Q: What does HSE06+D3(BJ) give for C16F8I2 (space group No. 14) (at a pressure of 4 GPa)?
A: The calculated E_g (direct) is 2.682 eV and the m_h* (harmonic average over directions) is 1.935 m0.

Task: estimate the HSE06 hybrid DFT result for Ti5Mo4 (space group P-3m1).
Answer: average volume per atom 16.0 Å³ per atom